DFT results

When Hf2SnAs3 [#115] is calculated with LDA (remark: doubtful: it includes the strain energy of another functional's geometry), the formation energy is -0.65 eV per atom.
We ran r2SCAN on Ca4GeS5 [#79] and found that its formation energy is -2.01 eV per atom.
When Cu3Co [R-3m] is calculated with TM (remark: doubtful: it includes the strain energy of another functional's geometry), the formation energy is 0.15 eV per atom.
We ran SOGGA on TaNbSn [#107] and found that its formation energy is -0.18 eV per atom.
When RbLi2As [#166] is calculated with PET-MAD-S 1.6 (machine-learned potential), the formation energy is -0.71 eV per atom.
We ran optB88-vdW on Y4N2S2Se [#12] (remark: doubtful: it includes the strain energy of another functional's geometry) and found that its formation energy is -2.13 eV per atom.
We ran r2SCAN on SnZrI5Cl [#1] and found that its formation energy is -1.14 eV per atom.
When Li5PS [#123] is calculated with MS0, the formation energy is -1.05 eV per atom.
We ran r2SCAN+rVV10 on Hg5BeSe2Te4 [P3m1] and found that its formation energy is -0.18 eV per atom.
We ran r2SCAN on BaCuIn3 [#221] and found that its formation energy is -0.21 eV per atom.
We ran LDA on Rb3AuI4 [#65] (remark: doubtful: it includes the strain energy of another functional's geometry) and found that its formation energy is -1.25 eV per atom.
When Sc2InAlN4 [#8] is calculated with mBEEF (remark: doubtful: it includes the strain energy of another functional's geometry), the formation energy is -1.24 eV per atom.
When CGe7 [#156] is calculated with PET-MAD-S 1.6 (machine-learned potential), the formation energy is 0.33 eV per atom.
We ran PET-OMat-S (machine-learned potential) on PdPt [#166] and found that its formation energy is -0.02 eV per atom.
When TaNbWSi6 [P2] is calculated with BEEF-vdW, the formation energy is -0.41 eV per atom.
We ran rev-vdW-DF2 on Zn2SnSiO6 [#146] (remark: doubtful: it includes the strain energy of another functional's geometry) and found that its formation energy is -1.97 eV per atom.